* GaN(0001), with NH2 on three in four of the top Ga atoms and NH3 on the rest, band of the Ga-N stretch of NH2 bonded to Ga (mixed with the torsion of NH2 bonded to Ga; motion of the slab's own bonds; 10 modes per cell), 1.0 nm² cell: rev-vdW-DF2 (remark: not checked against measurements; the slab has an unscreened polarization field) infrared intensity (per cell, field normal to the surface) 99 km/mol